Calculated properties

RPBE on r2SCAN geometries run on monolayer MoS2 decorated with F at 2.9 per nm², recoil ejection of S2MoF3 from the surface, kick along the outward normal to the group S2MoF3 as a whole, which has 2 S-Mo bonds to the surface and whose S lies 3.93 Å below the highest atom, 1.40 nm² cell at 0 K (remark: not checked against measurements) finished: unrelaxed removal energy of neutral S2MoF3 (all atoms fixed) = 2.13 eV
LAK on r2SCAN geometries run on a-InGaO (In:Ga = 2:1), H atom (neighbours In at 1.84 Å (which has 5 O), In at 1.98 Å (5 O); nearest O at 2.40 and 2.63 Å) at interstitial H (charge -1; as H on metal; nearest metals In at 1.8 Å, In at 2.0 Å, Ga at 2.7 Å, In at 3.5 Å and In at 3.6 Å) (remark: such values missed their lab check, which had only other elements; a learned potential made the glass; usually not the lowest form at this charge; includes a lasting rearrangement of the glass) finished: ²H quadrupole coupling C_Q (eQV_zz/h) = 0.043 MHz, η (EFG) = 0.55
r2SCAN+rVV10 run on F-terminated β-Ga2O3(010) (11.6 F/nm²), ligand transfer F* + SOCl2 → Cl* + SOFCl, which hands Cl to a top Ga atom (originally bonded to 3 F and 2 O), 1.37 nm² cell (remark: the surface is metastable, as it has a lower form) finished: ZPE contribution to the adsorption energy of the unreacted adsorbed state = 0.04 eV, reaction ZPE change, ΔZPE_rxn (separated products minus separated reactants) = 0.01 eV
r2SCAN run on a-InZnO (In:Zn = 5:1), In atom (bonded to 6 O; 3.76 Å from the defect) at interstitial H (charge +1; as a hydroxyl; nearest metals Zn at 2.4 Å, In at 2.7 Å, In at 2.8 Å, In at 3.0 Å and In at 3.5 Å) (remark: such values missed their lab check, which had only other elements; a learned potential made the glass) finished: C_Q(¹¹⁵In) = -282 MHz, η (EFG) = 0.17
PBEsol ΔSCF on r2SCAN+rVV10 geometries run on unpassivated diamond (100) 2×1 with symmetric dimers, Hf atom (in C8H23HfN4; bonded to 4 N, and to C of the surface) of reacted Hf(NMe2)4 (split into C8H23HfN4 (on C) and H (on C)), coverage 0.99 per nm² (remark: not checked against measurements; other products may be lower; less sure for a transition metal in a compound) finished: Hf 4f7/2 chemical shift ΔEB relative to Hf with 4 N nearest neighbours in Hf(NMe2)4 vapour = 0.44 eV
HSE06 on r2SCAN geometries run on amorphous Ga-Zn oxide (Ga:Zn = 1:2), O atom (bonded to 1 Ga and 2 Zn; 2.95 Å from the defect) at an O vacancy (charge 0; the missing O was bonded to 1 Ga and 2 Zn; nearest metals Zn at 1.6 Å, Zn at 1.6 Å, Ga at 1.6 Å, Zn at 3.3 Å and Zn at 3.4 Å) (remark: such values missed their lab check; a learned potential made the glass; the sign means little, as η is near 1) finished: ¹⁷O quadrupolar coupling constant C_Q = 4.60 MHz
r2SCAN run on heavily C-doped InAlP2 (P-4m2) with 6.25% substitution on the Al sublattice (6.8×10²⁰ cm⁻³), ordered alloy, periodic array of neutral dopants, at the undoped r2SCAN lattice, site symmetry m, no spin-orbit coupling (remark: not checked against measurements; another form is close in energy, and other methods may prefer it; one dopant per cell can't show mixed charge states) finished: number of free carriers per dopant atom in the host bands = 0.00
HSE06 ΔSCF run on SiO2 on (001) silicon, Si atom (bonded to 3 Si at 2.33 to 2.38 Å and 1 Al at 2.41 Å; bonded to the added Al; 1.9 Å into the Si from the interface) at a Si dangling bond (backed by three Si, a model of the Pb1 centre) with Al in place of the Si (charge 0; 0.8 Å into the Si from the interface) in a stack (remark: atoms' shifts narrowly missed their lab check; one small model of the interface; the frozen core made Si's shifts 12% too large in test molecules) finished: Si 2p binding energy shift with respect to the same atom without the defect = -0.34 eV
harmonic transition-state theory on optB88-vdW//rev-vdW-DF2 run on reaction Ru(CH2CHCHCH2)(PhEt)* → Ru(PhEt)* + CH2CHCHCH2* on Ru(10-15) precovered with 1.2 PhEt per nm², 1.69 nm² cell, PhEt: ethylbenzene (remark: the same calculation in rev-vdW-DF2 missed its lab check on clean surfaces' barriers; the barrier may be too high, as the path starts above the reactants' lowest state; the saddle has no imaginary mode on a rigid slab; may be too fast, as any rise to the separated fragments isn't counted) finished: log10 of the probability of reaction per impinging gas molecule at 300 °C, provided the layer does not block it = 0.0
HSE06 run on Si on Ga's site with added H near the interface of Si3N4 on the polar faces of Al0.25Ga0.75N, 3.2 Å into the Al0.25Ga0.75N from interface 1, the metal face, (0001), of Al0.25Ga0.75N against Si3N4 (remark: one site in one model; the passivant doesn't stay bonded at the defect; its depth differs with its charge; this method missed its lab check) finished: +2/+1 CTL relative to the Al0.25Ga0.75N VBM = 2.73 eV, +1/0 CTL relative to the Al0.25Ga0.75N VBM = 2.76 eV
HSE06 run on V_O–H complex near the Si(001)/HfO2 interface, 6.5 Å into the amorphous HfO2 from interface 1, the upper (001) face of Si against HfO2 (remark: one site in one model) finished: net spin magnetic moment in charge state +1 = 0.00 Bohr magnetons, nearest-neighbor distance of the H atom, to Hf, charge state +1 = 2.049 Å, IAO charge of the H atom, charge state +1 = -0.29 e
TASK on r2SCAN+rVV10 geometries run on substitutionally doped 2H-MoTe2 (P63/mmc, Sb on Te, site fraction 6.25%, N_Sb = 1.6×10²¹ cm⁻³), bulk layered crystal, periodic array of neutral dopants, at the undoped r2SCAN+rVV10 lattice, no spin-orbit coupling (remark: not checked against measurements; one dopant per cell can't show mixed charge states) finished: free-hole count per dopant = 1
RPBE run on boundary diffusion of As in fcc Ir along the Σ11 (113)[1-10] symmetric tilt boundary (remark: the same calculation in r2SCAN missed its lab check; may depend on the cell's width) finished: migration energy of the As–vacancy pair on Ir sites along [33-2] = 2.33 eV
r2SCAN ΔSCF on r2SCAN+rVV10 geometries run on amorphous InGaZnO4 with 6.9 OH per nm², surface O atom (bonded to Ga and In, and to Ga of the adsorbate; 0.4 Å below the adsorbate-free surface's top heavy atom) beside the adsorbed product of the step O-GaEt2* + H2O → O-GaEt(OH)* + C2H6 (earlier: GaEt3 binds at O-H and loses Et as C2H6), coverage 0.86 per nm² (remark: its lab check passed, but had no case like this; one small patch, and a learned potential made the glass; the surface is metastable, as it has a lower form; the product may have lower forms) finished: ΔEB(O 1s) relative to the substrate line = 0.37 eV, O 1s core-level shift excluding final-state screening, relative to the same line of the substrate = -0.09 eV, O 1s core-level shift from the substrate line (final-state part only) = 0.46 eV
PBEsol on HSE06 geometries run on alpha-Al2O3 (R-3c), La on Al's site next to Y on Al's site, charge +2, spin 1, about C1 symmetry, nucleus: Y with 9 O at 2.03 to 2.83 Å, part of the defect, 6.12 Å from the atom with the most spin finished: ∫(ρ↑ − ρ↓) dV over the atom's Voronoi cell = -0.003 electrons
HSE06 on r2SCAN geometries run on amorphous phase of In-Ga-Zn-O with 5:1:3 cation stoichiometry, O atom (bonded to 2 In, 1 Ga and 1 Zn; 2.63 Å from the defect) at an O vacancy holding one H (charge -1; as H on metal; the missing O was bonded to 2 In, 1 Ga and 1 Zn; nearest metals Ga at 1.8 Å, In at 2.1 Å, In at 2.2 Å, Zn at 2.2 Å and In at 3.5 Å) (remark: such values missed their lab check; a learned potential made the glass; it may ionize in a larger cell; metals trap two of the electrons, and in HSE06 such forms are almost never as stable as charge +1) finished: ¹⁷O quadrupolar coupling constant C_Q = -1.65 MHz